DFT results

## gaseous Si(NMe2)3(OMe)⁺, doublet, cation of: tris(dimethylamino)(methoxy)silane
ωB97X-D3(BJ) results
highest sum of Hirshfeld atomic spin populations over one dimethylamido ligand: 0.63
OCH3 group spin population (Hirshfeld): 0.00

## gaseous Hf(NMe2)3(NEtMe)⁺, doublet, cation of: tris(dimethylamido)(ethylmethylamido)hafnium
ωB97X-D3(BJ) results
highest sum of Hirshfeld atomic spin populations over one dimethylamido ligand: 0.05
Hirshfeld fragment spin of the N-ethyl-N-methylamido moiety: 0.93